Calculated properties

Crystal & Space group & System & Theory & Remark & Result \\
\hline
TaMnPd₆ & P4/mmm & at 10 GPa & HSE & - & net magnetization 0.6 μB/atom \\
Hf₃MnPd₁₂ & P4/mmm & +3% shear strain between [001] and [110] & HISS & - & net magnetization 0.3 μB/atom \\
IrF₂I₂ & Cmmm & - & rVV10 & doubtful: it relaxed to a cell whose proportions differ from the given one's by over 8% & incompressibility 43 GPa \\
PbHgS₂ & P3m1 & - & PET-MAD-S 1.6 (machine-learned potential) & without LO-TO splitting & highest-frequency Γ mode without LO–TO splitting 263 cm⁻¹ \\
ScRhGeAl₄ & P4/mmm & - & HSE & - & lowest optical phonon frequency at Γ (imaginary shown as negative) 128.4 cm⁻¹ \\
RbCuInF6 & P-31m & - & GGA-PBEsol & - & atomic volume 18 Å^3/atom \\
WAu5 & Cmmm & - & vdW-DF-cx & - & D(E) averaged from about 0.2 eV below to about 0.2 eV above E_F 0.828 states/eV per atom \\
ZrTi₂MoN₄ & R3m & - & PET-MAD-S 1.6 (machine-learned potential) & - & C44 178.8 GPa; Poisson's ratio (Voigt–Reuss–Hill average) 0.300; longitudinal acoustic velocity (polycrystalline average) 7.605 km s⁻¹; transverse acoustic velocity v_T in polycrystalline form 4.067 km s⁻¹; θ_D from elastic constants 622.1 K \\